DFT results

GeSi5 (Imm2), neutral Si vacancy (next to 2 Ge and 2 Si), 30-atom cell by DFT-PBEsol → average outward movement of the atoms coordinating the defect site -0.278 Å, maximum host-atom displacement 0.432 Å
Ge2Si (C2/m), neutral Ge vacancy (site 3 of 4), 36-atom cell by DFT-PBEsol → average outward movement of the atoms coordinating the defect site -0.582 Å, maximum host-atom displacement 2.108 Å